Simulation summary

| Compound | Space group | System | Theory | Remark | Result |
|---|---|---|---|---|---|
| clean (100) surface of TiN | - | trichloro(propyl)silane adsorbed, surface cell area 1.16 nm², p = 10 Pa | transition-state theory on r2SCAN+rVV10 | not checked against measurements | log10 θeq of the intact molecule at 250 °C, neglecting reactions 0.0 |
| GeH4/NiSi(010), clean surface, Pnma setting (b shortest) | - | coverage 0.89 per nm², reacted: split into GeH3 (on Ni and Si) and H (on Si), 1 Ge-H bond opened | r2SCAN+rVV10 | not checked against measurements; the thin slab distorts; the surface is metastable, as it has a lower form; other products may be lower | reactive chemisorption energy, gas-phase reference (negative = exothermic) -1.79 eV |
| Ni in place of one Si atom 3.1 Å below the Ni-terminated δ-Ni2Si(100) surface | - | c > a > b cell setting | rev-vdW-DF2 | - | Ni height above the topmost atoms of the clean surface -3.07 angstrom; Ni off-centering distance 0.03 angstrom; distance between Ni and its nearest Ni neighbour 2.33 angstrom; Ni Bader charge -0.06 e; Δr_max (host atoms) 0.20 angstrom |
| gaseous NHCl | - | name: chlorohydridonitrogen | ωB97M-V//ωB97X-D3(BJ) | a ground state's spin is unsure | ΔE_relax (cation, neutral geometry → cation geometry) -0.29 eV |
| near-interfacial O vacancy with incorporated hydrogen and fluorine in the all-amorphous SiO2/InGaZnO4 heterostructure (model no. 2) | - | d_int = 6.6 Å (in a-InGaZnO4, from interface #1) | DFT-HSE06 | one site in one model | net spin moment, q = 0 0.00 Bohr magnetons |
| abstraction ZrF4(g) + SiH3(g) → ZrF3(g) + SiH3F(g) | - | - | transition-state theory with Eckart tunneling on ωB97M-V//ωB97X-D3(BJ) | not checked against measurements | log10 k_HPL at 100 °C (k in cm³/molecule/s) -18.0; log10 k_HPL at 200 °C (k in cm³/molecule/s) -16.8; log10 k_HPL at 300 °C (k in cm³/molecule/s) -16.1; log10 k_HPL at 400 °C (k in cm³/molecule/s) -15.5 |
| Ge-site-doped SiGe (F-43m) with 8.7×10²⁰ Bi atoms per cm³ (3.7% of that sublattice) | - | ordered-alloy model without spin-orbit coupling, periodic arrangement of neutral dopant atoms, undoped bulk r2SCAN cell dimensions | LAK on r2SCAN geometries | not checked against measurements | εF − εc for rigid undoped-host bands at matched electron concentration 0.252 eV; rigid-band density of states at the Fermi level of the undoped host at the same electron concentration 5.5e+21 per eV per cm³ |
| gas-phase reaction Si(CH3)3(OC(CH3)(CHC(CH3)(O))) → Hacac + Si(CH2)(CH3)2 | - | Hacac: acetylacetone (enol) | ωB97M-V//PBE0-D3(BJ) | not checked against measurements | enthalpy of reaction at 298 K 271.2 kJ mol⁻¹ |
| reduced-density amorphous InGaZnO4 (ρ = 4.75 g cm⁻³) | - | O atom (bonded to 1 Ga and 3 Zn; 3.02 Å from the defect) at interstitial H (charge -1; as H on metal; nearest metals Ga at 1.6 Å, Zn at 2.1 Å, Ga at 3.2 Å, Zn at 3.4 Å and In at 3.7 Å) | HSE06 on r2SCAN geometries | such values missed their lab check; a learned potential made the glass; usually not the lowest form at this charge | NQCC C_Q for ¹⁷O 1.70 MHz |
| hexagonal GaN | - | Sc substitutional on Ga (Sc_Ga), N_defect = 1E+20 cm-3, zero defect charge | PBEsol (partly with r2SCAN force constants) + T-matrix and Boltzmann transport | the same calculation in r2SCAN missed its lab check; from a small supercell, whose images affect the defect strongly | average phonon-defect scattering rate at 1 THz due to force-constant changes only 0.071 ns⁻¹; average phonon-defect scattering rate at 1.5 THz due to force-constant changes only 0.36 ns⁻¹; average phonon-defect scattering rate at 2 THz due to force-constant changes only 1.2 ns⁻¹; average phonon-defect scattering rate at 3 THz due to force-constant changes only 7.9 ns⁻¹; average phonon-defect scattering rate at 4 THz due to force-constant changes only 37 ns⁻¹; average phonon-defect scattering rate at 6 THz due to force-constant changes only 7.9 ns⁻¹ |
| amorphous indium gallium zinc oxide with an atomic ratio of In:Ga:Zn = 3:1:1 | - | O atom (bonded to 1 In and 2 Zn at 1.88 to 2.07 Å), defect-free quenched configuration #2 | DFT-r2SCAN | such values missed their lab check; a learned potential made the glass; the sign means little, as η is near 1 | NQCC C_Q for ¹⁷O -5.15 MHz; asymmetry parameter η of the electric field gradient tensor 0.93 |
| orthorhombic Ni5Al3 | Cmmm | antisite Al on the Ni sublattice (Al_Ni), 4e Wyckoff site of Ni, a shorter than b | PBEsol + defect scattering theory | not checked against measurements | Δρ0,avg/c in the dilute limit 19.3 μΩ cm per at.% |